First-principles data

With TASK, we obtain for Ti6Al3CN2 in Cm, #8 a DOS near EF (about ±0.4 eV) of 0.418 states/eV per atom. Calculations on FePO in P21/c, #14 with DFT (LDA) yield a DOS near EF (about ±0.4 eV) of 0.845 states/eV per atom, a spin polarization near the Fermi level of -90.55 % and a maximum spin magnetic moment on a single atom of 1.029 Bohr magnetons. With r2SCAN+rVV10, we obtain for TaNbIr4Al6 in I4/mmm, #139 a DOS near EF (about ±0.4 eV) of 0.232 states/eV per atom. With DFT-PBEsol, we obtain for Pd3Sn4 in C2/m, #12 a DOS near EF (about ±0.4 eV) of 0.373 states/eV per atom, a GH of 37.45 GPa, an E_VRH of 100.8 GPa, an isotropic Poisson ratio (VRH) of 0.346, an aggregate compressional wave velocity VP of 4.126 km/s and a vt (polycrystal) of 2.003 km/s. Calculations on AlBiSe2 in C2/c with optB88-vdW yield a DOS near EF (about ±0.4 eV) of 0.137 states/eV per atom. Calculations on Ga6N2SbAs3 in P1, #1 with DFT-PBEsol yield a DOS near EF (about ±0.4 eV) of 0.082 states/eV per atom, a GH of 46.73 GPa, an E_VRH of 118.1 GPa, a highest Γ-point phonon frequency of the simulation cell of 580.7 1/cm, a mixing enthalpy with respect to Imm2 Ga3NAs2 and Imm2 Ga3NSb2 of 16.03 meV/atom and an isotropic Poisson ratio (VRH) of 0.264. With DFT-HSE06, we obtain for ScCo2In in Cmmm, #65 a DOS near EF (about ±0.4 eV) of 0.224 states/eV per atom. Calculations on Nb2PtAl3 in P63/mmc (on the lattice of Nb2NiAl3) with DFT-r2SCAN yield a DOS near EF (about ±0.4 eV) of 0.360 states/eV per atom. Calculations on Mo2Ru in Fd-3m, #227 with HSE12s yield a DOS near EF (about ±0.4 eV) of 0.565 states/eV per atom and a highest Γ-point phonon frequency of the simulation cell of 378.1 1/cm. Calculations on VW2MoSi8 in Cmmm, #65 with HISS yield a DOS near EF (about ±0.4 eV) of 0.196 states/eV per atom. With DFT (LDA), we obtain for HfW2N3 in R32, #155 a DOS near EF (about ±0.4 eV) of 0.354 states/eV per atom. Calculations on La3Y3InGa2Ge3 in C2 (-1.5% biaxial strain in the (001) plane) with DFT-PBEsol yield a DOS near EF (about ±0.4 eV) of 0.727 states/eV per atom, an E(ε) − E(0) of 5.494 meV/atom and a half-trace of the in-plane stress tensor (compression negative) of -2.419 GPa. Calculations on YCo2SiAs in Fmm2 with DFT-HSE06 yield a DOS near EF (about ±0.4 eV) of 0.245 states/eV per atom, a spin polarization near the Fermi level of -4.77 % and a maximum spin magnetic moment on a single atom of 1.518 Bohr magnetons. Calculations on Mg10GdY in C2/m, #12 with DFT-PBEsol yield a DOS near EF (about ±0.4 eV) of 0.839 states/eV per atom, a spin polarization near the Fermi level of -26.06 %, a highest Γ-point phonon frequency of the simulation cell of 245.4 1/cm, a maximum spin magnetic moment on a single atom of 7.315 Bohr magnetons and a mixing enthalpy with respect to Cmmm Mg5Y and Cmmm Mg5Gd of -2.278 meV/atom. Calculations on Ir3S8 in R-3, #148 with DFT (LDA) yield a DOS near EF (about ±0.4 eV) of 0.268 states/eV per atom. Calculations on MgWSe4 in P2/c, #13 with DFT (LDA) yield a DOS near EF (about ±0.4 eV) of 0.325 states/eV per atom. Calculations on Zr2FeAl3 in R-3m, #166 with MVS yield a DOS near EF (about ±0.4 eV) of 0.689 states/eV per atom, a spin polarization near the Fermi level of 0.25 % and a maximum spin magnetic moment on a single atom of 2.743 Bohr magnetons. Calculations on GeSi5C5Sn in P3m1, #156 (at 5 GPa) with DFT-HSE06 yield a DOS near EF (about ±0.4 eV) of 0.096 states/eV per atom. Calculations on Ti2Mn2AlGa3 in I4mm, #107 with DFT-PBEsol yield a DOS near EF (about ±0.4 eV) of 0.681 states/eV per atom, a spin polarization near the Fermi level of -8.22 %, a GH of 75.47 GPa, an E_VRH of 190.4 GPa, a highest Γ-point phonon frequency of the simulation cell of 321.9 1/cm and a maximum spin magnetic moment on a single atom of 2.395 Bohr magnetons. Calculations on Mg3Co4Si4 in I-43m, #217 with DFT-HSE06 yield a DOS near EF (about ±0.4 eV) of 0.291 states/eV per atom. Calculations on BaAuAgSn2 in F222 with DFT-r2SCAN yield a DOS near EF (about ±0.4 eV) of 0.379 states/eV per atom and a highest Γ-point phonon frequency of the simulation cell of 156.6 1/cm. With DFT-PBEsol, we obtain for AlB2P3 in P3m1, #156 (at 5 GPa) a DOS near EF (about ±0.4 eV) of 0.148 states/eV per atom. With DFT-r2SCAN, we obtain for MgAuGa in F-43m, #216 a DOS near EF (about ±0.4 eV) of 0.365 states/eV per atom. With DFT (LDA), we obtain for SnPbS4 in I422, #97 a DOS near EF (about ±0.4 eV) of 0.065 states/eV per atom. With DFT-PBEsol, we obtain for Zr2InAs in Cm, #8 a DOS near EF (about ±0.4 eV) of 0.524 states/eV per atom. Calculations on TaVN2 in P-6, #174 with DFT-PBEsol yield a DOS near EF (about ±0.4 eV) of 0.293 states/eV per atom, a GH of 181.2 GPa, an E_VRH of 456.9 GPa, a c11 of 536.6 GPa, a c12 of 233.2 GPa and a c13 of 160.8 GPa. With WC, we obtain for TaNb2W3 in P4/mmm a DOS near EF (about ±0.4 eV) of 0.742 states/eV per atom. With DFT-HSE06, we obtain for Zr3Hf2NbN6 in P3m1, #156 (on the lattice of Zr3Ti2NbN6) a DOS near EF (about ±0.4 eV) of 0.269 states/eV per atom. Calculations on CrAu3 in Pm-3m, #221 with DFT (LDA) yield a DOS near EF (about ±0.4 eV) of 0.555 states/eV per atom, a spin polarization near the Fermi level of 20.76 % and a maximum spin magnetic moment on a single atom of 3.643 Bohr magnetons. With DFT (LDA), we obtain for L12 PtAu3 in Pm-3m, #221 a DOS near EF (about ±0.4 eV) of 0.472 states/eV per atom. Calculations on HfZr2Ti3Al6 in C2/m, #12 with DFT-HSE06 yield a DOS near EF (about ±0.4 eV) of 0.585 states/eV per atom, a highest Γ-point phonon frequency of the simulation cell of 312.1 1/cm and a mixing enthalpy with respect to P4/mmm HfTiAl2 and P4/mmm ZrTiAl2 of 0.199 meV/atom. Calculations on Zr3Co4Ge4 in Immm, #71 (-1.6% biaxial strain in the (001) plane) with DFT (LDA) yield a DOS near EF (about ±0.4 eV) of 0.723 states/eV per atom.